Calculated properties

According to WC, a sheet of Bi2SbAsSe3Te3 (remark: doubtful) has an IP of 5.46 eV.
According to DFT (r2SCAN), a (100)-oriented surface of ThRu2Ge2 (No. 139) (8.5 Å film) has an electronic density of states near the Fermi level (within about 0.2 eV) of 0.632 states/eV per atom.
At the DFT (LDA) level, a sheet of HfZrS3Te (Cm) (1 layer) (remark: doubtful) shows a work function φ of 5.31 eV.
At the PBE+D3(BJ) level, a neutral vacant antimony site (VSb) (next to 4 Se and 2 Te) in ordered Sb2Se1.5Te1.5 (No. 2) (30-atom cell, from the pure elements) shows an E_f of 1.61 eV.